Computed values

Sn3SiGe8 [P31m, No. 157] by MACE-MPA-0 (machine-learned potential) => bulk modulus 62 GPa
Cd2SeS [Pmn21] by Stillinger-Weber (force field) => volume 26.2 Å³/atom